Calculated properties

CuAu-ordered CuInS2 (space group P-4m2), -1% uniaxial strain along [110] by PBEsol -> calculated electronic band gap 0.00 eV [experimental value: unstrained CuInS2 (I-42d): band gap = 1.54 eV (direct)]
ordered Cd₀.₆₂₅Hg₀.₃₇₅S (space group P3m1, no. 156), P3m1 site ordering, fraction of unlike pairs = 25% by LDA (remark: doubtful: the gap is so narrow that the bands may be crossed or inverted) -> calculated electronic band gap 0.13 eV
LaAg₂InO₂Se₂ (space group P4mm, no. 99), in the LaAg₂BiO₂Se₂ lattice by PBE0 -> calculated electronic band gap 0.53 eV
C₄H₆N₄O₃S₂ (space group P-1, no. 2), under biaxial strain of -1.5% in the (100) plane by DD-r2SCANH -> calculated electronic band gap 6.12 eV
PbSnZn2Te4 (space group P3m1) by HSE12 -> calculated electronic band gap 0.93 eV
Rb4AuH3 (space group Fmmm), on the lattice of Cs4AuH3 by HSE06 -> calculated electronic band gap 2.93 eV
AuInS₂ (space group P4₂/m, no. 84) by mBJ -> calculated electronic band gap 3.62 eV
ordered AlAs₀.₇₅Sb₀.₂₅ (space group R3m, no. 160) by HSE06 -> calculated electronic band gap 1.26 eV